compound; symmetry; system; theory; remark; result
gaseous Mo(PhEt)(CO); -; name: carbonyl(ethylbenzene)molybdenum; binary-encounter-Bethe (BEB) theory on Hartree-Fock orbitals with an ωB97M-V threshold; "not checked against measurements; Hartree-Fock's electronic state may differ from DFT's"; "electron-impact ionization rate coefficient (Maxwellian electrons, kT = 2 eV) 2.6e-15 m³/s; electron-impact ionization rate coefficient (Maxwellian electrons, kT = 3 eV) 1.2e-14 m³/s; electron-impact ionization rate coefficient (Maxwellian electrons, kT = 5 eV) 5.4e-14 m³/s; electron-impact ionization rate coefficient (Maxwellian electrons, kT = 10 eV) 2.2e-13 m³/s"
Ca and Si co-doped wurtzite AlN (8.33% and 8.33% of cation sites, respectively); -; (0001) film, -3% biaxial strain, one Al₄₀Ca₄Si₄N₄₈ SQS, lowest-barrier unconstrained switching path found, 48 f.u.; HSE06 on r2SCAN+rVV10 geometries; not checked against measurements; switching barrier 84.4 meV per formula unit
splitting of COOH* into CO* and OH* on the (010) face of NiSi terminated by nickel and silicon (b the shortest axis, c the longest); -; -; harmonic transition-state theory on r2SCAN+rVV10//rev-vdW-DF2; "the same calculation in rev-vdW-DF2 missed its lab check on barriers; the saddle is mainly another motion than the bond's breaking"; "log10 of the forward rate constant in s⁻¹ (200 °C) 5.8; log10 of the forward rate constant in s⁻¹ (300 °C) 7.2; log10 of the forward rate constant in s⁻¹ (400 °C) 8.1; log10 of the backward rate constant in s⁻¹ (300 °C, per site at unit coverages) -1.0"
4L MoSe₂ in the AbA/CaC/AcA/CbC configuration; -; anion positions in capital letters, lowest atomic plane first; LDA; not checked against measurements; "mean electrostatic potential at layer 2's atoms minus layer 1's (from the bottom) 78.8 mV; mean electrostatic potential at layer 3's atoms minus layer 2's (from the bottom) 0.0 mV; mean electrostatic potential at layer 4's atoms minus layer 3's (from the bottom) -78.8 mV"
low-density a-InGaZnO₄ model with ρ = 5.24 g·cm⁻³; -; "O atom (of a hydroxyl; neighbours In at 2.14 Å (which has 5 O), In at 2.16 Å (5 O), Zn at 2.26 Å (5 O); H at 0.984 Å; 0.98 Å from the defect) at interstitial H (charge +1; as a hydroxyl; nearest metals In at 2.6 Å, Zn at 2.6 Å, Ga at 2.7 Å, In at 2.8 Å and Zn at 2.8 Å), 1 eV line broadening, absolute energy scale set by the measured peak of ZnO"; r2SCAN with half a core hole; "such values missed their lab check; a learned potential made the glass"; "onset of the O K-edge absorption (where the cross-section reaches 0.25 Mb) 533.52 eV; centroid of the O K-edge absorption (over 528 to 548 eV) 539.90 eV; peak energy of the O K-edge absorption (1st of 2 peaks) 535.2 eV; peak energy of the O K-edge absorption (2nd of 2 peaks) 540.0 eV"
freestanding (-111)-oriented monoclinic HfO₂ (P21/c) thin film with a thickness of 5 cation layers; -; after adsorption of 5 H₂O per 44 Å² on each of the two surfaces; PBEsol on r2SCAN+rVV10 geometries; not checked against measurements; energy relative to the bulk monoclinic (P21/c) phase and free H2O at 0 K -224.4 meV per cation
Cu₂O(100) with 5.6 bridging OH per 100 Å² (model for the native oxide on copper); -; "reaction [C5H7O2]* + HfCl4 → Cl* + [C5H7O2]HfCl3* at a full inhibitor layer of acetylacetone (enol) (bound by Hacac + OH* → C5H7O2* + H2O; 2.8 per nm²), at a gas pressure of 10 Pa, in a 1.43 nm² simulation cell"; transition-state theory on rev-vdW-DF2//r2SCAN+rVV10; "not checked against measurements; from a constrained structure, not a true saddle; with estimated vibrations"; "Arrhenius activation energy of the reaction from the adsorbed state (250 °C) 0.42 eV; log10 of the rate constant of the reaction from the adsorbed state in s⁻¹ (250 °C) 7.9; log10 of the forward rate per site in s⁻¹, ignoring the reverse reaction (250 °C) -2.7"
polar orthorhombic (Pca21) HfO₂ with Ba on 3.12% of the cation sites and compensating vacancies on 1.56% of the O sites; -; (111) layer under equibiaxial strain of 0%, one Hf₃₁BaO₆₃ special quasi-random cell, domain-wall-free switching through Pbcm with oxygen displaced across the cation layers; LDA; not checked against measurements; "switching barrier 155.0 meV per formula unit; energy of the reversed state relative to the start, with the dopants left in place -0.2 meV per formula unit; spontaneous polarization (half the charge switched along c) 64.5 μC/cm²"
C54 TiSi2(001) with a flat, clean surface; -; 157 Å² surface cell, with a the shortest axis and c the longest; PBEsol + Boltzmann transport; "the same calculation in r2SCAN missed its lab check on pure metals; the bare face reconstructs in this cell"; "diffuseness 1 - p of electron scattering (share of drift momentum lost, 0 if specular) 0.246; added resistivity times thickness per surface of a thick film (averaged over current directions) 4.06 μΩ cm nm; added resistivity times thickness per surface of a thick film (current along [100]) 2.40 μΩ cm nm; added resistivity times thickness per surface of a thick film (current along [010]) 5.73 μΩ cm nm; diffuseness 1 - p of electron scattering (share of drift momentum lost, 0 if specular) (before relaxation) 0.091; added resistivity times thickness per surface of a thick film (if it were fully diffuse) 16.49 μΩ cm nm"
Si; -; Al(Si)–In(Si) center, charge -1, spin 1/2, about C3v symmetry, nucleus: Si with 4 Si at 2.35 to 2.36 Å, 7.92 Å from the atom with the most spin, mean of 3 alike; DD-PBE0 on HSE06 geometries; the isotropic part lacks core polarization; "isotropic ²⁹Si hyperfine coupling a -10.1 MHz; axial ²⁹Si hyperfine coupling b (A∥ = a + 2b) -1.69 MHz"
Si₄₆N₃₂C₂₆H₂₈ model of a-SiCN:H at 21 at% H; -; reaction Si-C + HF → Si-F + H-C of one molecule with one Si-C bond, for cleavage of one typical Si–C bond of length 1.91 Å, Si center bound to 2 N and 2 C, departing C bound to 4 Si, angles at C of 98°, 118° and 137° to the bond; r2SCAN+rVV10; "the glass is a bond-switching model; this glass's gap and easiest reactions may be those of defects"; "zero-point correction to the energy of the molecule beside the bond before it reacts (relative to the free gas and the empty glass) 0.06 eV; zero-point correction to the transition-state energy (relative to the free gas and the empty glass) -0.02 eV"
initially bare InP(110), after adsorbing 4.1 HBr per nm²; -; 1.47 nm² cell; r2SCAN+rVV10; -; "mean Bader charge (added Br bonded to 1 In) -0.54 e; mean Br-In bond length (added Br bonded to 1 In) 2.503 Å"
Ga₉Pt₂Y₃; #71; structure optimized with r2SCAN, axes chosen so that c > b > a; LAK; -; "ballistic conductance per area (across the (001) plane) 0.252 ×10¹⁵ S/m²; ballistic conductance per area (across the (100) plane) 0.430 ×10¹⁵ S/m²; ballistic conductance per area (across the (010) plane) 0.382 ×10¹⁵ S/m²; ballistic conductance per area (across the (110) plane) 0.425 ×10¹⁵ S/m²; ballistic conductance per area (across the (101) plane) 0.414 ×10¹⁵ S/m²; ballistic conductance per area (across the (011) plane) 0.357 ×10¹⁵ S/m²"
the aqueous conversion of C2H5O7P2³⁻ (singlet, closed by a hydrogen bond from an acidic OH to another of its oxygens, protonated at alcohol O and phosphoryl O) to C2H5O7P2³⁻ (singlet, protonated at alcohol O and phosphoryl O); -; ligand, in any protonation state: 1-hydroxyethane-1,1-diphosphonate; r2SCAN-D4/SMD//B3LYP-D4 with no outer waters; not checked against measurements; standard Gibbs energy change at 25 °C 22.4 kJ/mol
isolated neutral As–Nb diatomic system; -; state: lowest found, energy reference: free atoms; scalar-relativistic CCSD(T); not checked against measurements; "interaction energy (1.5 Å apart) 16.86 eV; interaction energy (1.6 Å apart) 9.440 eV; interaction energy (1.8 Å apart) 0.974 eV; interaction energy (2 Å apart) -2.386 eV; interaction energy (2.2 Å apart) -3.296 eV"
dissociation of adsorbed RhO(CH₂CHCHCH₂) into adsorbed Rh(CH₂CHCHCH₂) and O on Rh(211); -; -; harmonic transition-state theory on rev-vdW-DF2; this method missed its lab check on barriers; "log10 of the forward rate constant in s⁻¹ (200 °C) 10.2; log10 of the forward rate constant in s⁻¹ (300 °C) 10.8; log10 of the forward rate constant in s⁻¹ (400 °C) 11.2; log10 of the backward rate constant in s⁻¹ (300 °C, per site at unit coverages) 8.3"
reaction Ti(N(CH3)2)4(g) + 3 Al(C2H5)3(g) → Al3Ti(s) + 4 CH3NCH2(g) + 9 C2H4(g) + 13/2 H2(g); -; -; optB88-vdW//rev-vdW-DF2; this method missed its lab check, putting depositions too far uphill; "electronic reaction energy 13.37 eV; reaction free energy with each gas at 1 bar (200 °C) 1.75 eV; reaction free energy with each gas at 1 bar (300 °C) -0.27 eV; reaction free energy with each gas at 1 bar (400 °C) -2.28 eV"
Ca and Sn co-doped wurtzite AlN (12.5% and 12.5% of cation sites, respectively); -; zero stress, one Al₃₆Ca₆Sn₆N₄₈ special quasirandom structure (SQS), single-domain; r2SCAN; the same calculation in r2SCAN+rVV10 missed its lab check; "piezoelectric constant d33 7.4 pm/V; piezoelectric constant d31 -3.1 pm/V; piezoelectric constant d15 -3.7 pm/V; piezoelectric constant d33,f of a clamped film (along c) 5.11 pm/V"
α-AlF₃(01-12) with one extra AlF₃ formula unit; -; ligand transfer F* + SiCl3(CH3) → Cl* + SiFCl2(CH3), which hands Cl to the added Al atom (originally bonded to 5 F), cell area 1.92 nm²; HSE06-D3(BJ)//r2SCAN+rVV10; "r2SCAN+rVV10 missed its lab check on barriers; a lower path may exist; the barrier may be largely the molecule's release from another site"; "activation barrier (from the adsorbed state) 1.59 eV; transition-state energy (relative to the separated reactants) 0.82 eV; reverse barrier (from the adsorbed products) 2.10 eV; overall barrier (largest rise from any state to a later one, desorption included) 1.59 eV"
isolated neutral Ne–Bi diatomic system; -; state: lowest found, energy reference: free atoms; scalar-relativistic CCSD(T); "not checked against measurements; lacks spin-orbit coupling, which matters here"; "interaction energy (1.5 Å apart) 13.45 eV; interaction energy (1.6 Å apart) 9.302 eV; interaction energy (1.8 Å apart) 4.862 eV; interaction energy (2 Å apart) 2.918 eV; interaction energy (2.2 Å apart) 1.602 eV; interaction energy (2.4 Å apart) 0.879 eV"
dried a-SiO₂ with strained, exposed Si atoms and 1.4 free OH groups per nm²; -; "N atom (in C9H17N2Zr; bonded to 2 C and Zr; N-C 1.44 to 1.46 Å, N-Zr 2.05 Å) of reacted ZrCp(NMe2)3 (split into C9H17N2Zr (on O) and C2H6N (on Si)), coverage 0.69 × 10¹⁴ cm⁻²"; HSE06 ΔSCF on r2SCAN+rVV10 geometries; "not checked against measurements; one small patch, and a learned potential made the glass; the surface is metastable, as it has a lower form; other products may be lower"; core-level N 1s binding-energy shift (relative to N bonded to 2 C and Zr in gaseous ZrCp(NMe2)3) 0.29 eV
Al₂Cu; #140; free-standing 0.65 nm diameter [001] nanowire, 11 atoms/cell, cell formula Al₇Cu₄; r2SCAN; "not checked against measurements; partly reconstructed from the ideal cut"; "excess energy over the bulk crystal (0 K, surplus atoms referred to Cu metal) 0.814 eV/atom; excess energy per nominal surface area (0 K, surplus atoms referred to Cu metal) 1.47 J/m²"
Si₃N₄ (amorphous); -; reaction Si-N + H2 → Si-H + H-N of one molecule with one Si-N bond, minimum from a search over such bonds; rev-vdW-DF2 on r2SCAN+rVV10 geometries; "the same calculation in r2SCAN+rVV10 missed its lab check on reaction energies; a learned potential made the glass; the attacked bond doesn't fully break"; reaction energy (from the free gas and the empty glass, negative if favourable) -0.24 eV
non-crystalline In–Ga–Zn oxide with [In]:[Ga]:[Zn] = 1:1:4; -; "Zn atom (bonded to 4 O; 2.42 Å from the defect) at an O vacancy holding two H (charge 0; as two H on metals; the missing O was bonded to 1 In and 3 Zn; nearest metals Zn at 1.9 Å, Zn at 2.1 Å, Zn at 2.3 Å, In at 2.6 Å and Zn at 3.1 Å)"; HSE06 on r2SCAN geometries; "such values missed their lab check; a learned potential made the glass"; quadrupole coupling C_Q of ⁶⁷Zn 23.2 MHz
wurtzite AlN(0001) capacitor with shorted IrAl(110) electrodes; -; abrupt single-domain model, 8 cation planes across the film, CsCl-type IrAl lattice-matched to the film by strain, polarization pointing toward higher plane numbers; r2SCAN+rVV10; "not checked against measurements; the electrode is strained by up to 5.8%"; "mean cation Bader charge in cation plane 1 2.39 e; mean cation Bader charge in cation plane 2 2.40 e; mean cation Bader charge in cation plane 3 2.40 e; mean cation Bader charge in cation plane 4 2.40 e; mean cation Bader charge in cation plane 5 2.40 e; mean cation Bader charge in cation plane 6 2.40 e"
post-reaction complex of the gas-phase protolysis RhCl(PF₃)₂ + HI → RhI(PF₃)₂ + HCl; -; spin multiplicity 1; PBE0-D3(BJ)//ωB97X-D3(BJ); not checked against measurements; enthalpy at 298 K relative to the separated reactants -107.7 kJ/mol
dissociative electron attachment to gas-phase Hf(OH)₄ producing Hf(OH)₃⁻ and OH; -; -; B2GP-PLYP-D3(BJ)//ωB97X-D3(BJ); not checked against measurements; thermochemical threshold energy at 0 K 5.20 eV
gas-phase reaction TeHCl → TeH + Cl; -; -; a collision-limit estimate on ωB97M(2)//PBE0-D3(BJ); "not checked against measurements; spin-orbit coupling is treated only roughly"; "log10 of an upper bound on the high-pressure rate constant in s⁻¹ (200 °C) -11.6; log10 of an upper bound on the high-pressure rate constant in s⁻¹ (300 °C) -6.9; log10 of an upper bound on the high-pressure rate constant in s⁻¹ (400 °C) -3.6"
indium cluster containing 5 atoms, supported on tantalum(110); -; no chemical reaction with the support; RPBE; the same calculation in r2SCAN+rVV10 missed its lab check; energy of the heaped or upright form less the flat-lying form 0.50 eV
unmodified TiN (100) surface; -; ordered monolayer of the alkyne C10H18 (R-C≡CH → RCC* + ½ H2, R = octyl), 3.74 molecules/nm², 1 per cell; r2SCAN+rVV10 on rev-vdW-DF2 geometries; not checked against measurements; "reaction energy per molecule (from the uncoated surface and the gas, negative if favourable) -1.10 eV; work function of the uncoated surface 2.79 eV"
gas-phase reaction Bi(iPr)3 → BiH(iPr)2 + propene; -; -; r2SCAN-D4//PBE0-D3(BJ); not checked against measurements; reaction enthalpy at 298 K 92.0 kJ/mol
clean (0001) surface of cobalt; -; "F atom (in F4S; bonded to S; F-S 1.62 Å) of reacted SF6 (split into F4S (on Co) and 2 × F (on Co)), coverage 1.19 × 10¹⁴ cm⁻²"; RPBE ΔSCF on r2SCAN+rVV10 geometries; "its lab check passed, but had no case like this; other products may be lower"; core-level F 1s binding energy (from the Fermi level, calibrated to one measured line) 686.45 eV